First-principles data

formula; symmetry; case; method; remark; result
MoP (molybdenum phosphide); P6̄m2; beryllium impurity atoms dissolved, chemical potentials bounded by the elemental phases or spontaneous vacancy formation, competing compounds not considered; PBEsol on r²SCAN geometries; the same calculation in r2SCAN missed its lab check; "activation energy for P-vacancy-mediated diffusion at equilibrium under Mo-rich conditions, referenced to the most stable site 3.80 eV; P-rich equilibrium activation enthalpy of diffusion via V_P, with its most stable site as the zero of energy 5.70 eV"
Mo(110) surface with a 1/2 ML (2×1) oxygen overlayer in threefold sites; -; "C atom (in C4H10N; bonded to 3 H and C; C-C 1.52 Å) of reacted Hf(NEt2)4 (split into C12H30HfN3 (on O) and C4H10N (on Mo)), surface concentration Γ = 0.55 nm⁻²"; RPBE ΔSCF on r²SCAN+rVV10 geometries; "not checked against measurements; other products may be lower"; core-level C 1s binding-energy shift (relative to C bonded to 3 H and C in gaseous Hf(NEt2)4, after adding the adsorbate-free surface's work function) -0.39 eV
HfF₄(100) surface; -; ligand transfer F* + HI → I* + HF, which hands I to a top Hf atom (originally bonded to 6 F), 1.52 nm² supercell; RPBE//r²SCAN+rVV10; "r2SCAN+rVV10 missed its lab check on barriers; a lower path may exist"; "intrinsic activation energy (relative to the adsorbed reactant) 0.45 eV; saddle-point energy relative to the separated reactants 0.68 eV; reverse activation energy from the adsorbed products 0.07 eV; overall energy barrier, desorption included (largest energy rise from any state to any later state) 0.68 eV"
BN; F-43m; Sb migration by the interstitial mechanism, path: the lowest for long-range travel, charge -1; HSE06 hybrid DFT; "a rival form or path lies close; not checked against measurements"; "ΔVm (> 0 if the migration barrier rises under compression) 5.5 Å³; rate of change of the diffusion barrier with equibiaxial tensile strain in the (001) plane, lowest value over orientations -446 meV/%; maximum ∂Em/∂ε_biax over orientations, (001) plane, tensile strain positive 1 meV/%; lower limit over orientations of the slope of hopping barrier versus tensile strain, uniaxial loading along [110] -255 meV/%; highest change in migration barrier per unit tensile strain over all orientations, uniaxial stress along [110] 102 meV/%"
amorphous indium-gallium oxide (3:1 In:Ga); -; "In atom (bonded to 6 O; 3.28 Å from the defect) at interstitial H (charge +1; as a hydroxyl; nearest metals In at 2.6 Å, In at 2.6 Å, In at 2.6 Å, In at 2.8 Å and In at 3.2 Å)"; r2SCAN meta-GGA; "not checked against measurements; a learned potential made the glass; includes a lasting rearrangement of the glass; without the cell's charged background, about 0.2 eV higher per unit of positive charge; with the core hole its sign may differ"; "initial-state contribution to the In 1s binding energy shift from the average over In atoms in the defect-free film -0.65 eV; initial-state ΔBE(In 1s) vs. the same atom without the defect -0.06 eV"
single F adatom on bare W-terminated WC(0001); -; -; transition-state theory on RPBE with r²SCAN+rVV10's prefactor; the same calculation in r2SCAN+rVV10 missed its lab check on barriers; "single-path hopping rate in the most favourable direction at 25 °C 2.4e+06 s⁻¹; single-path hopping rate in the most favourable direction at 100 °C 4.9e+07 s⁻¹; single-path hopping rate in the most favourable direction at 250 °C 1.5e+09 s⁻¹; single-path hopping rate in the most favourable direction at 400 °C 1e+10 s⁻¹"
rearranged form of bare β-Si3N4(0001); -; one impact of a neutral 35 eV Ar atom, incident along the normal, on a line that passes 1.78 Å from N 0.8 Å below the top and 0.46 Å from Si 1.9 Å below the top, slab at 0 K, at the moment of the greatest force on the projectile; RPBE on r²SCAN geometries; "not checked against measurements; one trajectory, not a mean"; E_pot − E_pot(slab at rest, projectile at ∞) 19.80 eV
pristine (100) face of MgO; -; ordered monolayer of the phosphonic acid C12H27O3P (R-PO(OH)2 → RPO3H* + H*, R = dodecyl, H* on a surface anion), packing density 4.55 molecules/nm², 2 per supercell; optB88-vdW on rev-vdW-DF2 geometries; "not checked against measurements; protons moved, so the layer isn't quite the equation's product; the molecules pull a cation off the surface, and may etch it"; energy of reaction per attached molecule starting from the unfunctionalised substrate and the gas (negative if downhill) -4.12 eV
In-Ga-Zn oxide (amorphous, 1:2:1 metal atomic ratio); -; "O atom (bonded to 2 In and 1 Ga; 3.50 Å from the defect) at interstitial H (charge +1; as a hydroxyl; nearest metals Ga at 2.5 Å, Ga at 2.5 Å, Zn at 2.9 Å, In at 3.0 Å and In at 4.0 Å)"; r2SCAN meta-GGA; "not checked against measurements; a learned potential made the glass; includes a lasting rearrangement of the glass; without the cell's charged background, about 0.2 eV higher per unit of positive charge; with the core hole its sign may differ"; "initial-state contribution to the O 1s binding energy shift from the average over O atoms in the defect-free film -0.02 eV; initial-state ΔBE(O 1s) vs. the same atom without the defect -0.01 eV"
O vacancy near the o-Hf₀.₅Zr₀.₅O₂(100)/a-Al₂O₃ interface; -; distance to interface 1 = 5.1 Å, in a-Al₂O₃, Al coordination number 3; HSE06 hybrid DFT; "one site in one model; a nearby site is lower; a lower state of another sort isn't counted; a lower structure may be missing; this method missed its lab check"; "CTL (+2/0) relative to the o-Hf₀.₅Zr₀.₅O₂ VBM 4.45 eV; thermodynamic (+2/0) charge-state transition level below the CB minimum of orthorhombic-phase Hf₀.₅Zr₀.₅O₂ 1.12 eV; thermodynamic transition level ε(+2/0) relative to the valence band maximum of amorphous Al₂O₃ 3.93 eV; trap level (+2/0) below EC of a-Al₂O₃ 1.51 eV"
amorphous indium-gallium oxide (1:1 In:Ga); -; O atom (of those within 4 Å) whose 1s level changes most at an O vacancy holding one H (charge +1); r²SCAN ΔSCF; "not checked against measurements; a learned potential made the glass; some sites aren't minima in HSE06; some sites include a lasting rearrangement of the glass"; O 1s binding energy shift scatter (1σ, 24 sites) 0.45 eV
α-cristobalite SiO2(101) with 4.9 single silanols per nm²; -; "reaction O-Co(iPr-amd)* + NH3 → O-Co(NH2)* + HiPr-amd (co-reactant's ligand exchange; following O-H* + Co(iPr-amd)2 → O-Co(iPr-amd)* + HiPr-amd; the grafted Co is bonded to one O and one OH of the surface; iPr-amd = N,N'-diisopropylacetamidinato), 1.63 nm² cell"; r²SCAN+rVV10; "not checked against measurements; the reference surface isn't in its lowest form; the reference surface relaxed to a lower form"; "E_ads of the unreacted molecule (negative = bound) -1.02 eV; reaction energy from separated reactants to separated products 1.11 eV; energy of the separated products relative to the separated reactants, at the best site found 0.82 eV; energy of the adsorbed products relative to the separated reactants, before desorption -0.56 eV; energy cost of desorbing the gaseous product from the surface 1.67 eV"
alpha-germanium; -; substitutional gold impurity, most stable configuration of each charge state; HSE06 hybrid DFT; the spin is unsure; "lowest principal value of the force dipole tensor at defect charge q = +1, Fermi level at the top of the valence band (positive when it dilates the crystal) -2.4 eV; intermediate principal double-force moment of the defect (elastic dipole, positive = expansive), charge +1, Fermi level at the top of the valence band -2.4 eV; elastic dipole tensor, max. principal value (q = +1, EF at VBM, > 0 for expansion) 10.1 eV"
SiMe4 adsorbed on bare Pd(111); -; molecular adsorption, coverage 0.95 nm⁻²; vdW-DF2; the same calculation in r2SCAN+rVV10 missed its lab check; E_slab+ads − E_slab − E_ads,free -0.49 eV
antimonselite (antimony selenide); -; substitutional silicon impurity at the selenium site, 4c Wyckoff site, 3 Sb neighbors, mean distance 2.87 Å; r²SCAN+rVV10 with HSE06 band edges; -; "transition level (+4/+2) above Ev 0.50 eV; transition level (+4/+2) below Ec 0.92 eV; transition level (+2/0) above Ev 0.69 eV; transition level (+2/0) below Ec 0.72 eV; transition level (0/-2) above Ev 0.98 eV; transition level (0/-2) below Ec 0.43 eV"
α-alumina; -; complex of a substitutional carbon impurity at the aluminum site and a substitutional zinc impurity at the aluminum site, charge -1, spin 1/2, about C1 symmetry, nucleus: Al with 6 O at 1.76 to 2.22 Å, 3.21 Å from the atom with the most spin; DD-PBE0 on HSE06 geometries; the isotropic part lacks core polarization; "a_iso(²⁷Al) 11.4 MHz; ²⁷Al anisotropic hyperfine constant b (A∥ = a + 2b) 1.26 MHz"
solid Fe(C7H3N2)(C5H5) (C7H3N2 has SMILES N#CC1=CC=CC1=C=[N-]); -; molecular crystal, space group P21/m, 2 formula units per primitive cell; rev-vdW-DF2; "this method missed its lab check on differences between like compounds; probably too high, as the crystal has no thermal expansion or disorder"; ΔS_sub(298 K, 1 bar) 210 J/(mol K)
amorphous In-Ga oxide (In:Ga = 2:1); -; "O atom (bonded to 3 In and 1 Ga; 3.21 Å from the defect) at an O vacancy (charge +2; the missing O was bonded to 3 In; nearest metals In at 2.2 Å, In at 2.3 Å, In at 2.5 Å, In at 3.4 Å and In at 3.4 Å)"; r2SCAN meta-GGA; "not checked against measurements; a learned potential made the glass; without the cell's charged background, about 0.2 eV higher per unit of positive charge; with the core hole its sign may differ"; "initial-state contribution to the O 1s binding energy shift from the average over O atoms in the defect-free film 0.76 eV; initial-state ΔBE(O 1s) vs. the same atom without the defect 0.17 eV"
one adsorbed tungsten atom at a step with a triangular microfacet (B type) on the (0001) surface of rhenium; -; -; transition-state theory on r²SCAN+rVV10; this method missed its lab check on barriers; "hopping rate per path along the step edge, at its foot, at 25 °C 26000 s⁻¹; hopping rate per path along the step edge, at its foot, at 100 °C 1e+06 s⁻¹; hopping rate per path along the step edge, at its foot, at 250 °C 6.3e+07 s⁻¹; hopping rate per path along the step edge, at its foot, at 400 °C 6.3e+08 s⁻¹"
bare (010) surface of NiSi (space group Pnma, b < a and b < c); -; "Si atom (in C3H10NSi; bonded to N and 3 C) of reacted SiMe3(NHSiMe3) (split into C3H9Si (on Si) and C3H10NSi (on Si)), surface concentration Γ = 0.44 nm⁻²"; PBEsol ΔSCF on r²SCAN+rVV10 geometries; "its lab check passed, but had no case like this; the thin slab distorts; the surface is metastable, as it has a lower form; other products may be lower"; "Si 2p3/2 binding energy (referenced to the Fermi level, calibrated to one measured line) 100.39 eV; ΔBE(Si 2p3/2) vs. the substrate peak 0.62 eV"
amorphous SiBCN with 8% H (modelled as Si28B24N54C8H10); -; reaction Si-C + CH3OH → Si-OCH3 + H-C of one molecule with one Si-C bond, at the bond with the lowest transition state found; r²SCAN on r²SCAN+rVV10 geometries; "barely checked against measurements; the glass is a bond-switching model; this glass's gap and easiest reactions may be those of defects; probably about 0.2 eV too low, to judge by coupled cluster on molecules; the molecule may have easier ways to react; the attacked bond doesn't fully break"; activation energy Ea from the lowest-energy pre-reaction state at the bond 0.68 eV
the reaction Rh(acac)(cod)* → Rh(acac)* + cod* on Rh(211) precovered with 5.6 Al per nm²; -; 1.78 nm² cell, acac: acetylacetonate, cod: 1,5-cyclooctadiene; RPBE//rev-vdW-DF2; the clean surface was searched harder than the layer; ETS(covered) − ETS(clean), both relative to the gas phase 0.16 eV
β-Ga2O3; C2/m; C on O's site, threefold (two tetrahedral Ga neighbors) O site, charge -1, 1 unpaired electron; r2SCAN meta-GGA; -; "on-site force constant of C along the softest direction 5.3 eV/Å²; intermediate principal on-site spring constant k_mid of carbon 29.1 eV/Å²; on-site IFC of C (stiffest axis) 32.3 eV/Å²"
a-InGaZnO₄ (6.9 OH/nm²); -; band of the O-H stretch of hydrogen-bonded OH bonded to Ga (one mode per cell) at the reacting site after the step O-H* + Si(OEt)4 → O-Si(OEt)3* + EtOH, 1.2 nm² surface cell; r²SCAN+rVV10; "such values missed their lab check in r2SCAN+rVV10; one small patch, and a learned potential made the glass; the product may have lower forms; rough for a hydrogen-bonded group"; anharmonic frequency (Morse estimate) 3424 cm^-1
amorphous Ga-Zn oxide (Ga:Zn = 5:1); -; "O atom (bonded to 2 Ga and 1 Zn; 2.31 Å from the defect) at interstitial H (charge -1; as a hydroxyl; nearest metals Ga at 2.3 Å, Ga at 2.3 Å, Zn at 3.0 Å, Ga at 3.0 Å and Ga at 3.1 Å)"; r2SCAN meta-GGA; "not checked against measurements; a learned potential made the glass; the structure isn't a minimum in HSE06; metals trap two of the electrons; without the cell's charged background, about 0.2 eV higher per unit of positive charge; with the core hole its sign may differ"; "initial-state contribution to the O 1s binding energy shift from the average over O atoms in the defect-free film -0.77 eV; initial-state ΔBE(O 1s) vs. the same atom without the defect -0.54 eV"
cubic zinc telluride; -; zinc divacancy, most stable configuration of each charge state; HSE06 hybrid DFT; not checked against measurements; "Ω_rel for q = -2 with EF at the valence-band maximum -18.8 Å³; charge-state -2 relaxation volume, Fermi level pinned to the conduction band edge -53.9 Å³; lower bound over defect orientations of the formation energy change per unit tensile biaxial strain in the (001) plane, charge -2, Fermi level at VBM 24 meV/%; maximum dE_f/dε over defect orientations for biaxial tensile strain in the (001) plane, q = -2, EF at the VBM 108 meV/%; strain derivative of the defect formation energy for uniaxial stress along [110] (tensile strain positive), charge state -2, EF at the VBM, minimum over defect orientations 6 meV/%; strain coefficient of the formation energy (tension positive) for uniaxial loading along [110] with free lateral relaxation, most positive over orientations, charge -2, Fermi level at EV 85 meV/%"
CaF2; Fm-3m; Y on Ca's site next to a vacancy of F, in its lowest form at each charge; r2SCAN meta-GGA; "the supercell may bias an open shell's anisotropy; not checked against measurements"; "lowest principal value of the force dipole tensor at defect charge q = +1, Fermi level at the top of the valence band (positive when it dilates the crystal) 0.2 eV; intermediate principal double-force moment of the defect (elastic dipole, positive = expansive), charge +1, Fermi level at the top of the valence band 0.5 eV; elastic dipole tensor, max. principal value (q = +1, EF at VBM, > 0 for expansion) 0.5 eV"
h-BN-like GaN with 33.3% Lu substitution on the cation sublattice, layers constrained to be planar; -; on a wurtzite-phase (0001) template at 0% epitaxial strain, single quasirandom Ga₃₂Lu₁₆N₄₈ supercell; r2SCAN meta-GGA; not checked against measurements; "a-axis lattice parameter 3.365 angstrom; cell parameter c 5.077 angstrom"
the reaction CH2C(C)C(C)CH2* → CH2C(C)CC* + CH2* on Al/Ru-terminated RuAl(110); -; -; rev-vdW-DF2; not checked against measurements; energy change of the surface reaction, each species adsorbed on its own 0.47 eV
TaI₅(ads) → TaI₄(ads) + I(ads) on Al-terminated Al₃Ta(110), CH₃CH(CH₂)CH₃-precovered at 3.6 nm⁻²; -; supercell area of 1.4 nm²; rev-vdW-DF2; "this method missed its lab check on clean surfaces' barriers; the layer rearranges into a higher form than its reference, and a lower one may exist"; activation energy from the adsorbed reactant 0.06 eV
monoclinic hafnium oxide; P2₁/c; complex of a substitutional aluminum impurity at the hafnium site and a substitutional titanium impurity at the hafnium site, charge 0, spin 1/2, about C1 symmetry, nucleus: Hf with 7 O at 2.04 to 2.26 Å, 3.65 Å from the atom with the most spin; DD-PBE0 on HSE06 geometries; "a lower, rearranged state exists; the isotropic part lacks core polarization"; "isotropic hyperfine coupling constant of ¹⁷⁷Hf -1.28 MHz; ¹⁷⁷Hf anisotropic hyperfine parameter b (A∥ = a + 2b) -0.06 MHz"
bare (0001)-oriented Ru; -; "band of the umbrella of CH3 bonded to N (mixed with the antisymmetric deformation of CH3 bonded to Si; 2 modes per cell) at the reacting site after the step SiMe3* → SiMe2* + Me* (earlier: SiMe3(NMe2) dissociates at its bond to NMe2), 1.0 nm² surface cell"; r²SCAN+rVV10; "such values missed their lab check in r2SCAN+rVV10; the product may have lower forms"; "intensity-weighted mean harmonic frequency 1440 cm^-1; harmonic freq. (deuterated, H → D) 1048 cm^-1"